Calculated properties

r²SCAN run on largely disordered MoY/a-ZrO2, with 2 O/nm² at the interface (remark: a learned potential made the glass) finished: electrode work function (WF) after interface cleavage = 3.122 eV, work of adhesion Wad for rigid separation = 4.256 J/m2